First-principles data

rev-vdW-DF2 predicts that TaMoAs2I2 (space group Cm, #8) (remark: doubtful: it includes the strain energy of another functional's geometry) has an energy of formation of -0.12 eV per atom.